InGaZnO4 in a low-density amorphous state at 4.75 g/cm³, Ga atom (neighbours O at 1.81, 1.87, 1.90 and 1.93 Å; nearest metal Zn at 2.94 Å; 3.75 Å from the defect) at an O vacancy (charge +2; the missing O was bonded to 1 In and 2 Ga; nearest metals In at 2.0 Å, Ga at 2.7 Å, Ga at 3.0 Å, Ga at 3.2 Å and Ga at 3.7 Å) by r2SCAN (remark: such values missed their lab check; a learned potential made the glass; includes a lasting rearrangement of the glass) => ⁷¹Ga quadrupolar coupling constant C_Q 30.9 MHz, asymmetry ηQ of the quadrupole coupling tensor 0.61